SrInAs (Pnma, no. 62), hole transport; HSE06+SOC; Seebeck coefficient α for a doping density of 1e+18/cm³ at 600 K -3 μV K⁻¹; Seebeck coefficient α for a doping density of 1e+19/cm³ at 600 K -2 μV K⁻¹; Seebeck coefficient α for a doping density of 1e+20/cm³ at 600 K 11 μV K⁻¹; Seebeck coefficient α for a doping density of 1e+21/cm³ at 600 K 23 μV K⁻¹
SrCa$_{2}$Te$_{3}$ (Immm, no. 71), CB electrons; r2SCAN+SOC; Seebeck coefficient α for a doping density of 1e+18/cm³ at 600 K -575 μV K⁻¹; Seebeck coefficient α for a doping density of 1e+19/cm³ at 600 K -378 μV K⁻¹; Seebeck coefficient α for a doping density of 1e+20/cm³ at 600 K -189 μV K⁻¹; Seebeck coefficient α for a doping density of 1e+21/cm³ at 600 K -59 μV K⁻¹